Computed values

Within RPBE//r2SCAN+rVV10, the etch step *CuBr + *Br → CuBr2(g) (the Cu is an adatom, and takes Br from the terrace) on Cu(111) with 4.6 Br/nm² on the terrace (A = 0.88 nm² per surface cell) (remark: not checked against measurements) is found to have a reaction energy (to the adsorbed products, before desorption) of -0.39 eV and a reaction energy (to the adsorbed product in its lowest form found) of -0.58 eV.